Calculated properties

With PBEsol+DMFT, we obtain for NbPd₄ (space group I4/m, no. 87) a calculated band gap of 0.00 eV.
In the lab, Sb (amorphous) shows a band gap of 0.1 eV. With HISS, we obtain for Sb (space group C2/m) a calculated band gap of 0.00 eV.
With HSE06 hybrid DFT, we obtain for GaPTe2Se2 (space group P1) a calculated band gap of 1.42 eV.
Calculations on Nb4B2SnSb (space group P-6m2) with HSE06 hybrid DFT yield a calculated band gap of 0.00 eV.
Calculations on V3CrMo (space group Cmcm) with HSE06 hybrid DFT yield a calculated band gap of 0.00 eV.
Calculations on ordered ScAgAl₀.₇₅In₀.₂₅ (space group Imm2, no. 44) with HSE06 hybrid DFT yield a calculated band gap of 0.00 eV.
With SCAN0, we obtain for Al₂NP (space group R3m, no. 160) (under biaxial strain of -3.6% in the (0001) plane) a calculated band gap of 0.67 eV.
Calculations on Mg₂HgI₆ (space group C2/m, no. 12) with DSH yield a calculated band gap of 3.00 eV.
When unstrained La3TaO7 (orthorhombic weberite, Cmcm) is measured, the band gap is 4.6 eV. Calculations on weberite-type La₃TaO₇ (space group Cmcm, no. 63) (-3% axial strain along [010] at fixed cross-section) with r2SCAN meta-GGA yield a calculated band gap of 3.84 eV.
Calculations on RhNi3 (space group I4/mmm) with r2SCAN+rVV10 yield a calculated band gap of 0.00 eV.
Calculations on scandium orthoarsenate (ScAsO₄) (space group Cmmm, no. 65) with DSH yield a calculated band gap of 3.96 eV.
With r2SCAN meta-GGA, we obtain for Ni2Al (space group Cmc21) (at 2.5 GPa) a calculated band gap of 0.00 eV.
Calculations on CuAu₅ (space group Cmmm, no. 65) with HSE06 hybrid DFT yield a calculated band gap of 0.00 eV.
With r2SCAN meta-GGA, we obtain for ordered Mg₀.₅Cd₀.₂₅Zn₀.₂₅O (space group P4̄m2, no. 115) (+1% axial strain along [001] at fixed cross-section) a calculated band gap of 1.81 eV.
With HISS, we obtain for ordered BePbP₀.₅As₁.₅ (space group C2, no. 5) a calculated band gap of 0.70 eV.
Calculations on TiSnSe₂Te₂ (space group C2/m, no. 12) (at the lattice parameters of HfSnSe₂Te₂) with HSE06 hybrid DFT yield a calculated band gap of 0.00 eV.
With GW (G0W0 from r2SCAN), we obtain for Si₂CN₄ (space group Aea2, no. 41) a calculated band gap of 6.86 eV.
With HSE06 hybrid DFT, we obtain for Sc₃AgIn₂ (space group P4/mmm, no. 123) a calculated band gap of 0.00 eV.
With HSE06 hybrid DFT, we obtain for ordered CdS₀.₅Se₀.₅ (space group I4₁/amd, no. 141) (under biaxial strain of +1.5% in the (001) plane, other dimensions fixed) a calculated band gap of 0.61 eV.
Calculations on Zn5Se3STe (space group Cm) (-1% biaxial strain in the (001) plane) with evGW0@r2SCAN yield a calculated band gap of 2.42 eV.
With OFR2, we obtain for Ca2PdPt (space group Fm-3m) a calculated band gap of 0.00 eV.
With HSE06 hybrid DFT, we obtain for Y₂SiTe (space group I4₁/amd, no. 141) a calculated band gap of 0.00 eV.
Experiment gives unstrained SnS (herzenbergite, Pnma) a band gap of 1.1 eV (indirect). Calculations on α-stannous sulfide (under biaxial strain of +2% in the (100) plane, other dimensions fixed) with r2SCAN meta-GGA yield a calculated band gap of 1.49 eV.
With TASK, we obtain for Sc₂AuIn (space group P4/mmm, no. 123) (pressurized to 1 GPa) a calculated band gap of 0.00 eV.
Calculations on calcium carbonate (CaCO₃) (space group R32, no. 155) with HSE06 hybrid DFT yield a calculated band gap of 6.98 eV.
With DFT (PBEsol), we obtain for ordered Cs₁.₅Rb₀.₅LiP (space group Pm, no. 6) (ε_[100] = +3%, uniaxial) a calculated band gap of 0.99 eV.
Calculations on ordered Ga₀.₄Al₀.₆P₀.₈As₀.₂ (space group Imm2, no. 44) with GW (G0W0 from r2SCAN) yield a calculated band gap of 2.23 eV.
With HSE06 hybrid DFT, we obtain for ordered Mg₂PdSn₀.₅Ge₀.₅ (space group P6̄m2, no. 187) a calculated band gap of 0.00 eV.
With HSE12+SOC, we obtain for CdSnZn₂Te₄ (space group I4̄, no. 82) a calculated band gap of 1.06 eV.
As measured, ZnO (P63mc) has a band gap of 3.2 eV (300 K). Calculations on B1 zinc monoxide with rMGGAC yield a calculated band gap of 1.72 eV.
Calculations on CaPbSeO₆ (space group P312, no. 149) with HSE06 hybrid DFT yield a calculated band gap of 3.32 eV.
Calculations on CsInBiH (space group P3m1, no. 156) with SCAN0 (remark: doubtful) yield a calculated band gap of 1.06 eV.